Simulation summary

SbFeSe₃ (R3), uniaxial strain ∥ [112̄0]: -1.6%
functional: DFT (PBEsol)
unit-cell edge length a: 6.751 Å
lattice constant c: 16.94 Å
mass density: 6.258 g/cm^3
average nearest-neighbor distance: 2.476 Å
shortest bond length from Se to its first coordination sphere: 2.402 Å
longest Se–X distance (X = first-shell neighbor): 2.862 Å

scandium gallium telluride (ScGaTe₃) (P3m1)
functional: PBE+D3(BJ)
frequency of the lowest Γ-point optical mode (negative values denote imaginary frequencies): -30.91 1/cm